compound, symmetry, case, theory, remark, smallest-magnitude principal value of the ⁸⁹Y hyperfine tensor [MHz], ⁸⁹Y principal hyperfine coupling constant (intermediate in magnitude) [MHz], largest-magnitude principal value of the ⁸⁹Y hyperfine tensor [MHz]
cubic yttrium oxide, Ia-3, "Y-site Al (Al_Y), charge +2, spin 1, on the Y site with 6 O at a mean 2.28 Å, about C2 symmetry, nucleus: Y with 6 O at 2.24 to 2.37 Å, 4.96 Å from the atom with the most spin, mean of 2 alike", DFT-HSE06, the isotropic part lacks core polarization, 0.04, 0.05, -0.94